DFT results

crystal & symmetry & system & theory & result \\
\hline
monoclinic IrCuS2 & #11 & - & DFT (LDA) & mean atomic volume 17.5 Å^3/atom \\
trigonal CuTa2CS2 & #156 & - & DFT-r2SCAN & calculated density 9.521 g cm⁻³; ⟨dNN⟩ 2.225 Å; lattice constant a 3.354 Å; c-axis length 8.978 Å; mean first-shell distance ⟨R⟩ for the Ta site 2.323 Å \\
triclinic ordered MgSn0.75Ge0.25Sb2 & #1 & - & PET-OMAD-S (machine-learned potential) & minimum optical phonon frequency ω_min at the Γ point (imaginary modes negative) 28.00 cm-1 \\
monoclinic HgZn2Se2Te & #8 & sheared by +1.5% between the [100] and [010] axes & DFT-PBEsol & theoretical band-gap energy 0.00 eV \\